Task: estimate the HSE06 result for BiLa2 (space group I4/mmm) (remark: without LO-TO splitting).
Answer: highest zone-center phonon 114 cm⁻¹

Q: What does HISS+SOC give for AlGaK2O4 (space group P2/m) (remark: without LO-TO splitting)?
A: The highest zone-center phonon is 627 cm⁻¹.

Q: What does r²SCAN give for C3Si2Ti (space group P3m1) (at 15 GPa) (remark: without LO-TO splitting)?
A: The highest zone-center phonon is 904 cm⁻¹.

Q: What does PBEsol give for AsBaRu (space group P4/nmm) (+1% biaxial strain in the (001) plane) (remark: without LO-TO splitting)?
A: The highest zone-center phonon is 264 cm⁻¹.